DFT results

At the r²SCAN level, ZrTi2PdSi4 (space group Pm, no. 6) (+2.4% biaxial (010) strain at constant perpendicular cell length) shows a mean nearest-neighbour distance of 2.560 angstrom, a min. Ti–1NN distance of 2.596 angstrom and a largest Ti–ligand distance in the first coordination shell of 3.087 angstrom. At the r²SCAN level, TiNi6As (space group P4/mmm, no. 123) shows an average volume per atom of 11 Å³/atom. According to MACE-MPA-0 (machine-learned potential), TiVMoN3 (space group P3m1, no. 156) has a VRH shear modulus G of 104.7 GPa, a Young's modulus (Voigt–Reuss–Hill average) of 276.3 GPa, a stiffness matrix element C11 of 424.8 GPa, a stiffness matrix element C12 of 177.2 GPa, a stiffness matrix element C13 of 202.2 GPa and a stiffness matrix element C33 of 309.1 GPa. According to HSE, Fe2Co5Ni5 (space group C2/m, no. 12) (under biaxial strain of +0.5% in the (010) plane) has a calculated bandgap of 0.0 eV. At the WC level, Rb4MoS4 (space group P-43m, no. 215) (remark: doubtful: it includes the strain energy of another functional's geometry) shows a formation energy from the elements of -1.0 eV atom⁻¹. At the PET-OMat-S (machine-learned potential) level, Sc2In2Al3N7 (space group Cm) shows an average volume per atom of 11 Å³/atom. According to r2SCAN+rVV10, In2ZrSe3 (space group P2_1/m, no. 11) (under biaxial strain of +1.2% in the (010) plane) has a strain energy per atom of 1.151 meV atom⁻¹ and an average in-plane normal stress (+ tensile, − compressive) of 0.590 GPa. At the MACE-MPA-0 (machine-learned potential) level, Li2WF6 (space group P312, no. 149) (remark: doubtful: it relaxed to a cell whose proportions differ from the given one's by over 8%; without LO-TO splitting) shows an ω_max(Γ) of 568 cm⁻¹.